Calculated properties

RPBE at r2SCAN's lattice run on AlN, complex formed by an interstitial H atom and interstitial N, charge state +1, C1 symmetry finished: bond length H-N (at the defect) = 1.041 Å, distance H···N (to the nearest acceptor that the defect's H faces) = 2.038 Å
RPBE at r2SCAN's lattice run on InP, complex formed by a N-on-P substitution and an interstitial H atom, charge state 0, C_3v symmetry finished: bond length H-N (at the defect, 64-site cell, one k-point) = 1.042 Å